r²SCAN+U+rVV10 run on murdochite (PbCu6O8) finished: maximum magnetic moment on an individual atom = 0.62 μB, magnetisation μ_0M = 0.00 T, energy by which FM order is favored over the best competing order = -53 meV per magnetic atom
r²SCAN+rVV10 run on zinc niobium selenide (Zn2Nb2Se5) (P1) finished: maximum magnetic moment on an individual atom = 0.61 μB, magnetisation μ_0M = 0.00 T, absolute DOS spin polarization at E_F = 2 %, energy by which FM order is favored over the best competing order = -117 meV per magnetic atom
DFT-r2SCAN run on CaSc5V3 (P63/mcm) finished: maximum magnetic moment on an individual atom = 2.78 μB, magnetisation μ_0M = 0.00 T, absolute DOS spin polarization at E_F = 0.00 %, energy by which FM order is favored over the best competing order = -325 meV per magnetic atom
DFT-r2SCAN run on intermetallic Sr3Mo2Al3 (Amm2) finished: maximum magnetic moment on an individual atom = 0.03 μB, magnetisation μ_0M = 0.00 T, absolute DOS spin polarization at E_F = 0.00 %